First-principles data

## Rb2TeO2F4 [#87], -1.6% uniaxial strain parallel to [001]
hybrid DFT (HSE06) results
computed smallest direct gap: 5.329 eV

## BiSb3Te6 [#160]
rVV10 results
E_form: -0.1 eV per atom

## Ba-Au-Pb compound BaAuPb3 [#107]
DFT-LDA results
density of states within about 0.2 eV of the Fermi energy: 0.355 states/eV per atom

## calcium iridium zinc carbide (Ca2IrZnC) [#123]
SOGGA results
E_form: -0.2 eV per atom